{"compound": "shorted thin-film capacitor of wurtzite-structured AlN(0001) with Ni-terminated NiSi2(001) as top and bottom electrodes", "system": "8 cation planes thick, fluorite-type NiSi2 strained to fit the film, abrupt single-domain model, polarized from bottom to top, with one N vacancy in the outermost layer at the bottom interface, one per 75 Å², neutral cell", "method": "LDA on r2SCAN+rVV10 geometries", "remark": "not checked against measurements; an electrode reconstructed", "formation energy of a vacancy with respect to N2 at 0 K, without correction [eV]": 3.16}
{"compound": "Pt(111)/Pca2_1-Hf0.5Zr0.5O2(111)/Pt(111) junction in short circuit", "system": "6 cation planes thick, ordered alloy, fcc Pt strained to fit the film, abrupt single-domain model, polarization counted from cubic fluorite, polarized from bottom to top, with one O vacancy just under cation plane 6 from the bottom (by its place in the cubic fluorite), on a site that is fourfold in the bulk, one per 45 Å², neutral cell", "method": "PBEsol on r2SCAN+rVV10 geometries", "remark": "not checked against measurements; an electrode reconstructed; includes a slide or shear of the stack; includes the electrode's rearranging", "formation energy of a vacancy with respect to O2 at 0 K, without correction [eV]": 4.68}